Computed values

According to r²SCAN, SrSe$_2$ [C2/c, monoclinic] has a bulk modulus of 38 GPa.
At the HSE level, Ru$_2$Co$_2$Ni$_3$ [Cmmm, orthorhombic] shows a calculated band gap of 0.00 eV.
At the rev-vdW-DF2 level, Na$_4$SrTe$_2$F$_2$ [P4/mmm, tetragonal] shows an energy of formation of -1.67 eV/atom.
At the SevenNet-0 (machine-learned potential) level, KVCl$_6$ [F$\bar{4}$3m, cubic] (-2% uniaxial strain along [111]) shows a volume of 30.6 Å³/atom.
At the GGA-PBEsol level, GaB$_4$P$_5$ [R3m, rhombohedral] shows an energy of formation of -0.27 eV/atom.
According to r²SCAN, Mn$_3$VRh$_4$ [Im$\bar{3}$m, cubic] has an energy of formation of -0.45 eV/atom.
At the r²SCAN level, RhAgCuAl$_5$ [P3m1, trigonal] shows a density of 5.502 g/cm³, a mean distance to the nearest neighbour of 2.495 Å, a lattice constant a of 4.254 Å, a lattice constant c of 7.880 Å and a mean distance from the Rh site to its 11 nearest neighbours of 2.645 Å.
According to PET-OMAD-S (machine-learned potential), V$_5$C$_3$P$_2$ [R$\bar{3}$m, rhombohedral] has an energy of formation of -0.74 eV/atom.